{"compound": "a free-standing (-201) film of 6 cation layers cut from β (C2/m) Ga2O3", "system": "indexed on a 12.2 × 3.0 × 5.8 Å cell, 2×1 cell, with 2 H2O taken up on each face per 45 Å² cell", "method": "r²SCAN+rVV10", "remark": "not checked against measurements", "mean effective coordination number CN_eff for cation plane 1 from the top surface and its counterpart from the bottom surface": 4.8, "mean effective coordination number CN_eff for cation plane 2 from the top surface and its counterpart from the bottom surface": 4.9, "mean effective coordination number CN_eff for cation plane 3 from the top surface and its counterpart from the bottom surface": 4.9}
{"compound": "zircon-type HfSiO4", "system": "H_i center", "method": "DD-RSH-CAM", "remark": "a lower state may be missing; this method missed its lab check", "transition level ε(1+/1−) measured from the VBM [eV]": 5.92, "transition level ε(1+/1−) measured down from the CBM [eV]": 2.94}